Computed values

| Crystal | Case | Functional | ⟨d<sub>NN</sub>⟩ [angstrom] | z<sub>max</sub> − z<sub>min</sub> of the atomic positions [angstrom] | Unit cell dimension a [angstrom] | Average of the 6 shortest interatomic distances from the Al site [angstrom] |
|---|---|---|---|---|---|---|
| AlBiMnTe<sub>4</sub> | freestanding sheet | GGA-PBE | 2.886 | 10.57 | 4.164 | 2.918 |